DFT results

Within hybrid DFT (HSE06), orthorhombic SnSi$_{4}$Ge$_{5}$ in Imm2, no. 44 (remark: doubtful) is found to have a mean electron mass of 0.26 electron masses.

orthorhombic SnPtSe$_{4}$ in Imma, no. 74 was studied in DFT-PBEsol (remark: doubtful: the gap is so narrow that the bands may be inverted), where its mean electron mass equals 0.33 electron masses.

Within TASK, monoclinic Li$_{2}$CuGaF$_{6}$ in C2/m, no. 12 is found to have a mean electron mass of 0.92 electron masses.

Within hybrid DFT (HSE06), orthorhombic In$_{2}$SiO$_{5}$ in Cmcm, no. 63 is found to have a mean electron mass of 0.30 electron masses.

orthorhombic Ba$_{3}$MgO$_{4}$ in Cmmm, no. 65 was studied in DFT (r2SCAN), where its mean electron mass equals 0.57 electron masses.

Within DFT-PBEsol, triclinic MgCu$_{2}$SiS$_{2}$TeSe in P1, no. 1 is found to have a mean electron mass of 0.18 electron masses.

tetragonal Mg$_{2}$AgGaSe$_{4}$ in I$\bar{4}$2m, no. 121 was studied in mBJ, where its mean electron mass equals 0.24 electron masses.

trigonal SrSnTeO$_{6}$ in P312, no. 149 was studied in mBJ, where its mean electron mass equals 0.61 electron masses.